First-principles data

Formula & Space group & Method & Total energy with respect to the Cm configuration with 58% unlike-atom pairs [meV/atom] \\
\hline
ordered Hg0.5Zn0.5Se & Cm & PBEsol & 18.05 \\